First-principles data

formula & symmetry & functional & DOS within ~0.2 eV of E$_{F}$ [states/eV per atom] \\
\hline
trigonal Rh$_{2}$Au$_{3}$Zn$_{4}$ & P$\bar{3}$m1 & HSE06 hybrid DFT & 0.209 \\